{"formula": "hexagonal B1 Ni3 W2", "sg": "P6_3/mmc, #194", "xc": "r²SCAN", "B0 [GPa]": 299}
{"formula": "monoclinic Bi1 Cs2 Nb1 O6", "sg": "C2/m, #12", "xc": "r²SCAN", "B0 [GPa]": 60}
{"formula": "A15 trichromium silicide", "xc": "GGA-PBE", "B0 [GPa]": 247}
{"formula": "orthorhombic Co1 Mg2 Si3 Y3", "sg": "Amm2, #38", "xc": "r²SCAN", "B0 [GPa]": 83}
{"formula": "CsCl-type MnRh", "xc": "r²SCAN", "B0 [GPa]": 174}
{"formula": "hexagonal Co1 Sn1 Zr1", "sg": "P-62m, #189", "case": "ISPIN = 1", "xc": "r²SCAN", "B0 [GPa]": 150}
{"formula": "cubic Ca6 Ga1 N2 Si1", "sg": "Fm-3m, #225", "xc": "r²SCAN", "B0 [GPa]": 58}
{"formula": "orthorhombic Pb1 Pt1 Se1", "sg": "Pca2_1, #29", "xc": "r2SCAN+rVV10", "B0 [GPa]": 110}
{"formula": "tetragonal Ag2 Ba1 Mg2", "sg": "I4/mmm, #139", "xc": "GGA-PBE", "B0 [GPa]": 35}
{"formula": "trigonal Br1 Cl2 Cu3", "sg": "P3m1, #156", "xc": "r2SCAN+rVV10", "B0 [GPa]": 58}
{"formula": "1144-type KCaFe4As4", "xc": "r²SCAN", "B0 [GPa]": 47}
{"formula": "rhombohedral B2 Ce2 Co5", "sg": "R-3m, #166", "xc": "GGA-PBE", "B0 [GPa]": 172}
{"formula": "TbB2C", "sg": "Pbam", "xc": "GGA-PBE", "B0 [GPa]": 179}
{"formula": "LiAl2Br6Cl", "sg": "P21", "xc": "r2SCAN+rVV10", "B0 [GPa]": 10}
{"formula": "anti-CdI2-type tantalum hemicarbide", "xc": "r²SCAN", "B0 [GPa]": 273}
{"formula": "ZnGaSbTe", "sg": "R3m", "xc": "r2SCAN+rVV10", "B0 [GPa]": 53}